DFT results

crystal	functional	remark	result
isolated Ru adatom on 2 ML of pseudomorphic Ti on Ta(110)	transition-state theory on PBEsol	not checked against measurements; the program warned about an electronic state; the added element's arrangement is assumed	Γ_hop per path in the easiest direction at 25 °C 31000 s⁻¹; Γ_hop per path in the easiest direction at 100 °C 1.3e+06 s⁻¹; Γ_hop per path in the easiest direction at 250 °C 9.1e+07 s⁻¹; Γ_hop per path in the easiest direction at 400 °C 9.5e+08 s⁻¹
isolated Ni adatom on Rh(111) under 3% biaxial compressive strain	transition-state theory on PBEsol	not checked against measurements; functionals disagree on its spin	Γ_hop per path in the easiest direction at 25 °C 6.6e+09 s⁻¹; Γ_hop per path in the easiest direction at 100 °C 2.2e+10 s⁻¹; Γ_hop per path in the easiest direction at 250 °C 8.4e+10 s⁻¹
isolated Cu adatom on 2 ML of pseudomorphic Au on Ru(0001)	transition-state theory on RPBE with r²SCAN+rVV10's prefactor	not checked against measurements; the adatom is metastable, as it's lower once it enters or rearranges the surface; the added element's arrangement is assumed	Γ_hop per path in the easiest direction at 400 °C 1.1e+11 s⁻¹
single adsorbed aluminum atom on (111)-oriented platinum strained 1.5% in biaxial tension	transition-state theory on PBEsol	not checked against measurements	Γ_hop per path in the easiest direction at 25 °C 2.2e+08 s⁻¹; Γ_hop per path in the easiest direction at 100 °C 1.7e+09 s⁻¹; Γ_hop per path in the easiest direction at 250 °C 1.6e+10 s⁻¹; Γ_hop per path in the easiest direction at 400 °C 5.8e+10 s⁻¹
a single Al adatom on Au(111) under 1.5% of biaxial compression	transition-state theory on r²SCAN+rVV10	not checked against measurements; only a scale, as the barrier is under 3 kT	Γ_hop per path in the easiest direction at 250 °C 3.2e+11 s⁻¹; Γ_hop per path in the easiest direction at 400 °C 5.5e+11 s⁻¹
single adsorbed tantalum atom on (111)-oriented copper strained 1.5% in biaxial tension	transition-state theory on r²SCAN+rVV10	not checked against measurements; the prefactor is assumed, and may be tenfold off; only a scale, as the barrier is under 3 kT	Γ_hop per path in the easiest direction at 25 °C 1.8e+12 s⁻¹; Γ_hop per path in the easiest direction at 100 °C 2.9e+12 s⁻¹; Γ_hop per path in the easiest direction at 250 °C 5.4e+12 s⁻¹; Γ_hop per path in the easiest direction at 400 °C 8.1e+12 s⁻¹
Si monomer on Al(100)	transition-state theory on PBEsol with r²SCAN+rVV10's prefactor	the same calculation in r2SCAN+rVV10 missed its lab check on barriers	Γ_hop per path in the easiest direction at 25 °C 0.0017 s⁻¹; Γ_hop per path in the easiest direction at 100 °C 2.1 s⁻¹; Γ_hop per path in the easiest direction at 250 °C 7600 s⁻¹; Γ_hop per path in the easiest direction at 400 °C 700000 s⁻¹